Calculated properties

an optimally tuned hybrid with spin-orbit coupling gives Na2In2GeSe6 [Cc] (after r2SCAN+rVV10 structural relaxation) a computed band gap of 3.02 eV. In experiments on it, the band gap is 2.47 eV (monoclinic).
mTASK gives CsTa3O6(SeO3)2 [P-3m1] (r²SCAN-relaxed geometry) a computed band gap of 3.95 eV.